DFT results

When the (011) Fe3C-type Pt$_3$Si surface is calculated with r2SCAN meta-GGA, the surface energy is 1.50 J/m².
When the (31$\bar{1}$) SnCdCu$_2$Te$_2$S$_2$ surface (C2) is calculated with r2SCAN+rVV10 (remark: may be polar), the surface energy is 0.52 J/m².
We ran r2SCAN+rVV10 on the (001) surface of La4CoCu3 (Pm) and found that its surface energy is 1.11 J/m².
When the (001) Fe$_8$Tc surface (Fmmm) is calculated with r2SCAN meta-GGA, the surface energy is 2.53 J/m².